## amorphous oxide with a metal composition of In:Ga:Zn = 3:2:1, Ga atom (bonded to 4 O and 1 H; to 4 O without the defect; 1.72 Å from the defect) at an O vacancy holding one H (charge +1; as H on metal; the missing O was bonded to 1 In, 1 Ga and 1 Zn; nearest metals Ga at 1.8 Å, Zn at 1.9 Å, In at 2.3 Å, Ga at 3.2 Å and Ga at 3.5 Å)
LAK on r2SCAN geometries results
remark: such values missed their lab check; a learned potential made the glass
⁷¹Ga quadrupolar coupling constant C_Q: 15.0 MHz

## amorphous oxide with a metal composition of In:Ga:Zn = 2:1:3, O atom (bonded to 3 In and 1 Zn; 3.32 Å from the defect) at an O vacancy (charge 0; the missing O was bonded to 2 In and 1 Zn; nearest metals In at 1.7 Å, In at 2.2 Å, Zn at 2.4 Å, In at 3.0 Å and In at 3.1 Å)
r2SCAN results
remark: such values missed their lab check; a learned potential made the glass
¹⁷O QCC (C_Q): -3.08 MHz
quadrupole asymmetry parameter η: 0.73

## glassy GaF3, ligand transfer F* + SiHCl(CH3)2 → Cl* + SiHF(CH3)2, which hands Cl to a top Ga atom (originally bonded to 5 F), 1.39 nm² supercell
ωB97M-V//r2SCAN+rVV10 results
remark: r2SCAN+rVV10 missed its lab check on barriers; one site of one small amorphous model
E_a from the adsorbed state: 0.25 eV
energy of the transition state relative to the isolated reactants: -0.35 eV
energy barrier of the back reaction from the adsorbed products: 0.98 eV

## bare TiN(100), Cl atom (bonded to Ti of the surface) of the adsorbed product of the step AlCl3 → AlCl2* + Cl*, coverage 0.86 per nm²
RPBE ΔSCF on r2SCAN+rVV10 geometries results
remark: not checked against measurements; the product may have lower forms
Cl 2p3/2 binding energy shift relative to Cl bonded to Al in gas-phase AlCl3 (work function of the adsorbate-free surface added): -5.75 eV

## Sr/Nb co-doped orthorhombic Pbcn HfO2 with 3.12% Sr and 6.25% Nb on the cation sites, zero stress, one Hf29Nb2SrO64 special quasirandom structure (SQS)
HSE06 on r2SCAN+rVV10 geometries results
remark: not checked against measurements
highest occupied level relative to that of the polar Pca2_1 phase, aligned at the anions: -0.28 eV
conduction-band offset relative to the polar Pca21 phase (anion-aligned): 0.24 eV

## amorphous In-Ga-Zn oxide (In:Ga:Zn = 3:1:2), Ga atom (bonded to 4 O; 3.55 Å from the defect) at an O vacancy with one H 4.4 Å away (charge -1; as H on metal; the missing O was bonded to 3 In; the metals nearest to the vacant site are In at 1.5 Å, In at 2.2 Å, Ga at 2.5 Å, In at 2.7 Å and In at 3.5 Å)
r2SCAN results
remark: not checked against measurements; a learned potential made the glass; it may ionize in a larger cell; metals trap two of the electrons, and in HSE06 such forms are almost never as stable as charge +1; includes a lasting rearrangement of the glass; without the cell's charged background, about 0.2 eV higher per unit of positive charge; with the core hole its sign may differ
Ga 1s binding energy shift in the initial-state approximation, relative to the Ga mean in the pristine film: 0.10 eV
initial-state chemical shift of the Ga 1s XPS binding energy from the same atom's defect-free value: 0.11 eV

## α-aluminium oxide, aluminum-site beryllium, charge +2, spin 3/2, about C3 symmetry, nucleus: O with 1 Be at 1.58 Å and 3 Al at 1.88 to 2.05 Å, 2.76 Å from the atom with the most spin, mean of 3 alike
DD-PBE0 on HSE06 geometries results
¹⁷O hyperfine coupling (A_xx + A_yy + A_zz)/3: -1.72 MHz
¹⁷O anisotropic HFCC A_aniso (A∥ = A_iso + 2A_aniso): -1.75 MHz
¹⁷O nuclear quadrupole coupling e²Qq/h: 1.70 MHz
N↑ − N↓ in the atom's Voronoi cell: 0.031 electrons

## substitutional Mg at the Zr site 4.6 Å below the Si-terminated ZrSi2(021) surface, lattice parameters c < a < b
r2SCAN+rVV10 on rescaled rev-vdW-DF2 geometries results
remark: the same calculation in rev-vdW-DF2 missed its lab check on pure metals
ΔE_sub (Mg from Mg(s), Zr to Zr(s)): 3.22 eV

## interstitial Ga near the interface of amorphous Al2O3 on amorphous InGaZn4O7, 4.7 Å into the amorphous Al2O3 from interface 1, bonded to 5 O at charge +3, bonded to 1 Al + 2 O at charge +1, Fermi level at the VBM of amorphous InGaZn4O7, against α-Ga
HISS results
remark: one site in one model; not converged with the cell's size; a hybrid's energy for a metal is a doubtful reference; not checked against measurements
E_form(q = +3): -9.21 eV
E_form(q = +2): -4.81 eV

## regular Hf-O bond near the interface of orthorhombic Hf0.5Zr0.5O2(100) on amorphous Al2O3, 0.0 Å into the amorphous Al2O3 from interface 1, total charge 0, reaction: among the atoms of Hf-O + H2O, a step that breaks Al-O, Al-O, Al-O and O-H and forms Zr-O, Hf-O, Al-O, Al-O, Al-O and O-H
HISS + transition-state theory with a kT/h prefactor results
remark: one path at one site in one model; a more direct path may be much lower; more than one step, with one saddle converged; not checked against measurements
log10 of the forward rate constant (s⁻¹) from the ZPE-corrected barrier at 125 °C: -0.8
log10 of the forward rate constant (s⁻¹) from the ZPE-corrected barrier at 400 °C: 5.1
base-10 logarithm of the reverse rate constant (s⁻¹) including zero-point energy at 125 °C: -2.0
base-10 logarithm of the reverse rate constant (s⁻¹) including zero-point energy at 400 °C: 4.3

## the reactant complex of the gas-phase abstraction Co(acac)2 + OH → Co(CH3C(O)CHC(CH2)O)(acac) + H2O, quintet; acac: acetylacetonate
PBE0-D3(BJ)//ωB97X-D3(BJ) results
remark: not checked against measurements
relative enthalpy at 298 K (vs. separated reactants): -55.4 kJ mol⁻¹

## amorphous oxide with a metal composition of In:Ga:Zn = 1:1:4, O atom (neighbours Zn at 1.92 Å (which has 4 O), Zn at 2.04 Å (4 O), Ga at 2.08 Å (4 O), In at 2.12 Å (5 O); 2.49 Å from the defect) at an O vacancy (charge 0; the missing O was bonded to 2 Ga and 2 Zn; nearest metals Ga at 1.5 Å, Ga at 1.6 Å, Zn at 2.5 Å, Zn at 2.8 Å and Zn at 3.3 Å)
LAK on r2SCAN geometries results
remark: such values missed their lab check; a learned potential made the glass; includes a lasting rearrangement of the glass
¹⁷O QCC (C_Q): 1.60 MHz
quadrupole asymmetry parameter η: 0.32

## yttrium and hydrogen co-doped monoclinic HfO2 (P21/c) with cation-site and anion-site dopant fractions of 6.25% and 3.12% respectively, zero stress, one Hf30Y2O62H2 special quasirandom structure (SQS)
HSE06 results
remark: not checked against measurements
ε_∞ (mean): 4.24

## aqueous [Sb(OH)6]⁻ + C2H2O4 ⇌ [Sb(C2O4)(OH)4]⁻ + 2 H2O, ligand, in any protonation state: oxalate
ωB97M-V/SMD//B3LYP-D4 with 12 explicit outer waters plus a DLPNO-CCSD(T) correction found without them results
remark: not checked against measurements, and ωB97M-V/SMD's mean absolute error on binding constants is 2.5 log units
log_10 K (25 °C): 8.1

## 4H-carborundum (space group P6_3mc), pair made of the carbon self-interstitial and silicon-site magnesium, Si(k) site, total magnetization 0 μ_B (q = 0) and 1 μ_B (q = -1)
HSE06 results
remark: such values missed their lab check
reorganisation energy λ for q = 0, starting at the q = -1 equilibrium geometry: 0.74 eV
dimensionless Huang–Rhys coupling constant S for the defect relaxing in charge state 0 from its charge -1 geometry: 13
effective phonon energy at charge 0, 0/-1 configuration coordinate: 53 meV
reorganisation energy λ for q = -1, starting at the q = 0 equilibrium geometry: 0.73 eV
dimensionless Huang–Rhys coupling constant S for the defect relaxing in charge state -1 from its charge 0 geometry: 10
effective phonon energy at charge -1, 0/-1 configuration coordinate: 67 meV

## fcc elemental silver, vacancy-assisted diffusion of substitutional zinc on silver sites, path: the lowest for long-range travel
r2SCAN results
remark: a rival form or path lies close; the same calculation in PBEsol missed its lab check
ΔV_m (> 0 if the migration barrier rises under compression): 2.4 Å³
lowest slope of migration energy vs. tensile biaxial strain in the (111) plane among hop orientations: -21 meV/%
strain derivative of the migration barrier for biaxial strain in the (111) plane (tensile positive), maximum over orientations: -4 meV/%
minimum strain derivative of the migration barrier over orientations, uniaxial stress along [100] (tensile strain positive): -43 meV/%
(∂E_m/∂ε)_max over orientations, uniaxial stress along [100], tension positive: 18 meV/%

## a-Ga-Zn-O (cation ratio Ga:Zn = 1:1), O atom (neighbours Ga at 1.93 Å (which has 4 O), Zn at 1.94 Å (4 O), Ga at 2.00 Å (3 O), Zn at 2.07 Å (4 O); 1.7 Å from the defect) at an O vacancy (charge 0; the missing O was bonded to 2 Ga and 1 Zn; nearest metals Ga at 1.4 Å, Zn at 1.8 Å, Ga at 2.0 Å, Zn at 3.1 Å and Zn at 3.2 Å), broadening width 1 eV, energies corrected to reproduce the experimental peak in ZnO
LAK with a full core hole on r2SCAN geometries results
remark: not checked against measurements; a learned potential made the glass
O K-edge XAS peak cross-section (1st of 3 peaks): 1.05 Mb
σ_peak (O K-edge, 2nd of 3 peaks): 1.06 Mb
oxygen K-edge X-ray absorption cross section at peak 3 of 3: 0.54 Mb

## clean Si0.5Ge0.5(001)-(2×1) strained to Si (−2.0%), reaction Si2H6(g) → Si2H5* + H* (dissociative adsorption; Si2H5 goes to the Ge atom and H to the Si atom) at the two atoms of one dimer (bare Si and bare Ge), 2.36 nm² supercell
transition-state theory on HSE06-D3(BJ)//r2SCAN+rVV10 results
remark: r2SCAN+rVV10 missed its lab check on barriers; one random arrangement of the alloy
log k (base 10, s⁻¹) referenced to the adsorbed state, T = 1000 °C: 10.2

## Al(C2H5)2/NiAl(100) (Al-terminated)
optB88-vdW//rev-vdW-DF2 results
remark: the same calculation in rev-vdW-DF2 missed its lab check
formation energy w.r.t. Al(s) + CH4(g) + H2(g): 1.25 eV

## m-zirconium oxide, pair made of hydrogen in an interstitial position and zirconium-site tantalum, charge -1, spin 1/2, about C1 symmetry, nucleus: Zr with 7 O at 2.07 to 2.26 Å, 3.53 Å from the atom with the most spin
r2SCAN on HSE06 geometries results
remark: hardly checked against measurements for such a metal; the isotropic part is numerically unsure by about 3 MHz; the isotropic part lacks core polarization; in a test radical the isotropic part was over 25% off the all-electron value
⁹¹Zr isotropic hyperfine coupling constant: -4.44 MHz

## ZrO2 in the monoclinic P21/c structure, Ca content 3.12% of cation sites, oxygen-vacancy content 1.56% compensating and 3.12% uncompensated, per oxygen site, zero stress, one Zr31CaO61 special quasirandom structure (SQS)
HSE06 on r2SCAN+rVV10 geometries results
remark: not checked against measurements; a structure wasn't relaxed in its final electronic state; sensitive to the k-mesh or electronic state
E − E_Pca2_1: -49.3 meV per formula unit

## the gas-phase dissociation Hnacnac → nacnac + H, parent molecule: N,N'-dimethyl-2,4-pentanediimine (enamine), nacnac: the neutral radical of the N,N'-dimethyl-2,4-pentanediiminato ligand
CCSD(T)//ωB97X-D3(BJ) results
remark: not checked against measurements
BDE(0 K): 3.86 eV

## MgZn3Se4 (space group P-43m), C on Se's site, an ordered alloy
HSE06 results
remark: a further charge may be stable
lower end of the stable charge-state range: -2 e

## F absorbed interstitially just under the (100) surface of Cu, 1.7 F/nm², most stable site at a depth of 2.15–4.3 Å
rev-vdW-DF2 results
height of F relative to the top atomic plane of the clean surface: -3.00 Å
distance between F and the closest Cu atom: 1.99 Å
Bader effective charge of F: -0.76 e

## a-Ga-Zn-O (cation ratio Ga:Zn = 1:5), Zn atom (bonded to 4 O at 1.92 to 2.05 Å) (the lower in coupling of 2 such), pristine structure from quench run 6
r2SCAN with semicore states results
remark: such values missed their lab check; a learned potential made the glass
⁶⁷Zn quadrupolar coupling constant C_Q: 12.7 MHz

## Ga2O3 in the amorphous phase, O atom (bonded to 3 Ga; 3.33 Å from the defect) at an O vacancy holding one H (charge -1; as H on metal; the missing O was bonded to 3 Ga; nearest metals Ga at 2.0 Å, Ga at 2.0 Å, Ga at 2.6 Å, Ga at 2.7 Å and Ga at 3.0 Å)
LAK on r2SCAN geometries results
remark: such values missed their lab check; a learned potential made the glass; metals trap two of the electrons
¹⁷O QCC (C_Q): 4.61 MHz

## Nb-for-Pd substitution in suspended single-layer penta-PdSe2
HSE06 results
remark: such sites, shapes and spins missed their lab check
total spin moment, charge state +1: 0.0 Bohr magnetons
d(Nb–Se) to the nearest neighbour at q = +1: 2.30 Å
Bader partial charge on the Nb atom, cell charge +1: 1.66 e
total spin moment, charge state 0: 1 Bohr magnetons
d(Nb–Se) to the nearest neighbour at q = 0: 2.35 Å
Bader partial charge on the Nb atom, cell charge 0: 1.56 e

## α-quartz germanium oxide (space group P3_121), pair made of germanium-site yttrium and germanium-site phosphorus, charge +1, spin 1/2, about C1 symmetry, nucleus: Ge with 4 O at 1.74 Å, 4.42 Å from the atom with the most spin
r2SCAN on HSE06 geometries results
remark: a lower, rearranged state exists
C_Q(⁷³Ge): 7.39 MHz
N↑ − N↓ in the atom's Voronoi cell: 0.000 electrons

## CH3CH2CHC(ads) on HfSi(210) (Si-term., b < c < a)
rev-vdW-DF2 results
net Bader charge of the adsorbate: -1.40 e
adsorption-induced work function change at a coverage of one adsorbate per 1.07 nm²: -0.34 eV
highest harmonic wavenumber of the adsorbate: 3018 cm⁻¹

## B4C (space group Cm), interstitial K
r2SCAN with HSE06 band edges results
remark: a lower state may be missing; the carriers may be the host's own; a further charge may be stable
maximum stable charge state, q_max: 1 e
lower end of the stable charge-state range: 0.00 e

## a-In-Zn-O (cation ratio In:Zn = 5:1), Zn atom (neighbours O at 1.93, 2.02 and 2.08 Å; H at 1.73 Å; nearest metal In at 3.09 Å; 1.73 Å from the defect) at an O vacancy holding one H (charge +1; as H on metal; the missing O was bonded to 2 In and 2 Zn; nearest metals Zn at 1.9 Å, In at 2.2 Å, In at 2.3 Å, Zn at 2.7 Å and In at 3.8 Å)
r2SCAN results
remark: not checked against measurements; a learned potential made the glass; without the cell's charged background, about 0.2 eV higher per unit of positive charge; with the core hole its sign may differ
Zn 1s binding energy shift in the initial-state approximation, relative to the Zn mean in the pristine film: 0.63 eV
initial-state chemical shift of the Zn 1s XPS binding energy from the same atom's defect-free value: 0.63 eV

## adsorbate-free hexagonal La2O3(0001), band of the rock of CH3 bonded to Si (the higher in wavenumber of 2 such; 2 modes per cell) at the reacting site after the step SiMe3(NMe2) → SiMe3* + NMe2*, 1.2 nm² surface cell
r2SCAN+rVV10 results
remark: not checked against measurements; the product may have lower forms
IR intensity per cell from the dynamic dipole normal to the surface: 0.5 km/mol